DFT results

Crystal, Symmetry, System, Method, Remark, Mean density of states in a window of roughly ±0.4 eV centred on EF [states/eV per atom]
hexagonal NbWS4, P-6m2, "substitutional Cl impurity at the S site (ClS) (next to 3 W), 1 in 16", PBE+D3(BJ), -, 0.380
MnP-type PtGe, Pnma, -, DFT-PBE, -, 0.264
orthorhombic Ta2WMoS8, Pmm2, "neutral Ta-site vacancy (VTa) (site 2 of 2), 24-atom cell", r2SCAN+D3(BJ), -, 0.471
CoNiGe2Si2, R3m, -, DFT-PBE, -, 0.262
trigonal ZrPtS2Se2, P3m1, "substitutional As impurity at the S site (AsS) (next to 3 Zr), 1 in 8", DFT (LDA), -, 0.184
rhombohedral MgNi4S8, R-3m, -, DFT-PBE, doubtful, 0.497
trigonal Pt4NiSi5, P3m1, "substitutional Al impurity at the Si site (AlSi) (site 2 of 5), 20% Al", optB88-vdW, -, 0.369
Ni3Ag3Al2, Pmm2, "Cd substituting for Al (site 1 of 2), 25% Cd", DFT (LDA), -, 0.610
monoclinic ordered Zr0.25Ti0.75Si, Pm, "neutral Zr antisite on the Ti site (ZrTi) (site 2 of 3), 32-atom cell", DFT (LDA), -, 0.396
hexagonal Sc3Al, P6_3/mmc, -, DFT-r2SCAN, -, 1.235
trigonal Cu2Al3, P-3m1, "substitutional Zn impurity at the Al site (ZnAl) (11-fold site), under +1.6% of biaxial strain in the (0001) plane, 1 in 27", DFT-PBE, -, 0.286
HfTaSi, Pnma, "neutral Hf vacancy, 24-atom cell", DFT-PBE, -, 0.607
monoclinic nickel arsenide, Cm, -, DFT-PBEsol, -, 0.550
rhombohedral Co3Ni2Si10, R-3m, -, DFT-PBEsol, -, 0.234
hexagonal Zr5Ge3, P6_3/mcm, "substitutional Sn impurity at the Ge site (SnGe), 16.7% Sn", WC, -, 0.530
trigonal ordered Sn0.25Ge0.375Si0.375, P3m1, "substitutional Al impurity at the Si site (AlSi) (site 3 of 3), 16.7% Al", DFT-r2SCAN, -, 0.102